DFT results

Task: estimate the OFR2 result for ScHfN$_{2}$ (#194).
Answer: volume per atom 11.4 Å3/atom

Q: What does PBEsol give for AgAu$_{5}$TaNbS$_{8}$ (#115) (remark: doubtful)?
A: The static k value is 7.6.

Q: What does PBEsol give for BaCuGe$_{3}$ (#107) (on the lattice of BaAuGe3)?
A: The DOS within ~0.2 eV of E$_{F}$ is 0.271 states/eV per atom.

Q: What does HSE06 give for ordered Sn$_{0.25}$Si$_{0.75}$ (#156) (-3% uniaxial strain along [0001], other dimensions held)?
A: The calculated bandgap energy is 0.45 eV.

Task: estimate the PBEsol+D3 result for SrAu$_{2}$AlSn (#44) (remark: doubtful: it includes the strain energy of another functional's geometry).
Answer: formation energy from the elements -0.57 eV per atom

Q: What does PET-OMat-S (machine-learned potential) give for TaNi$_{2}$In (#225)?
A: The isotropic aggregate V$_{P}$ is 4.640 km/s, the v$_{t}$ (polycrystal) is 2.152 km/s and the Debye temperature (elastic) is 294.6 K.

Q: What does MACE-MPA-0 (machine-learned potential) give for MgZn$_{2}$S$_{3}$ (#119) (+0.75% shear strain between [001] and [110])?
A: The energy difference ΔE with respect to the unstrained lattice is 0.134 meV/atom and the σ$_{shear}$ is 0.268 GPa.

Q: What does rev-vdW-DF2 give for AgAuIn$_{2}$ (#38) (remark: doubtful: it includes the strain energy of another functional's geometry)?
A: The formation energy from the elements is -0.11 eV per atom.